[MS2] monoclinic N2 Ti1 Zr1 [No. 12], -1.5% uniaxial strain along [100]: density of states within about 0.2 eV of the Fermi energy = 0.389 states/eV per atom
[rev-vdW-DF2] monoclinic S2 Se2 Sn2 Te2 Ti1 [No. 12] (remark: doubtful): density of states within about 0.2 eV of the Fermi energy = 0.335 states/eV per atom